| formula | symmetry | method | density ρ [g/cc] | average nearest-neighbor distance [Å] | a-axis lattice constant [Å] | unit-cell edge length b [Å] | c-axis lattice parameter [Å] | conventional unit-cell parameter β [degrees] |
|---|---|---|---|---|---|---|---|---|
| InGa₂BAsP₃ | Cm, #8 | r2SCAN meta-GGA | 4.543 | 2.223 | 12.78 | 3.789 | 6.626 | 99.54 |